We ran r²SCAN on Pt4Ni8Al11Ga (I4/mmm) and found that its DOS near EF (about ±0.4 eV) is 0.388 states/eV per atom. When TiCoPtAl (R3m) is calculated with r²SCAN, the largest atomic spin magnetic moment is 1.667 μB. When the (110) surface plane of Zr2PdGa (P4/mmm) (d_slab = 10.7 Å) is calculated with DFT-LDA, the DOS near EF (about ±0.2 eV) is 0.895 states/eV per atom. When MnNiSn (F-43m) is calculated with r²SCAN+rVV10, the ΔHf is -0.23 eV atom⁻¹. We ran DFT-LDA on a neutral v_Mg center (site 1 of 3) in CaMg5Se6 (C2/m) (36 atoms per supercell, pure elements as reference) (remark: doubtful: it includes the strain energy of another functional's geometry) and found that its energy of formation is 4.67 eV. When Zr3O (R-3c) is calculated with r²SCAN+SOC, the DOS near EF (about ±0.4 eV) is 0.523 states/eV per atom. When the (110) surface plane of ZrAg5 (P4/mmm) (d_slab = 6.2 Å) is calculated with r²SCAN, the DOS near EF (about ±0.2 eV) is 0.482 states/eV per atom. When an Au_V center in zircon-type lutetium vanadate (1 out of 8) is calculated with HSE (remark: doubtful: two programs disagree under PBEsol), the ΔE_sub is 13.47 eV. We ran r²SCAN on the (100) surface plane of MgTl2SiTe4 (I-42m) (d_slab = 12.5 Å) and found that its E_vac − E_CBM is 4.55 eV. When the (010) surface plane of Sr3Mg2Au3Sn (Amm2) (d_slab = 13.5 Å) is calculated with r²SCAN+SOC, the electron work function is 2.78 eV. We ran GGA-PBEsol on a neutral Ba vacancy in BaPtIn5 (P4/mmm) (28-atom cell, from the pure elements) and found that its energy of formation is 2.28 eV. We ran rVV10 on an atomically thin sheet of niobium(IV) telluride (NbTe2) (P-6m2) (1 ML) and found that its ΔHf is -0.24 eV atom⁻¹.